First-principles data

InGaSSe (P3m1), sheet, 1 layer
functional: r2SCAN+D3(BJ)
theoretical bandgap energy: 1.79 eV